Calculated properties

Q: What does rev-vdW-DF2 give for an ordered monolayer of the carboxylic acid C9H18O2 (R-COOH → RCOO* + H*, R = octyl, H* on a surface anion) on pristine MgO(100) (4.55 molecules per nm², 2 per cell) (remark: this kind of calculation missed its lab check; such changes were mostly too negative)?
A: The Φ_coated − Φ_uncoated (step in E_vac at zero band bending) is 0.98 eV.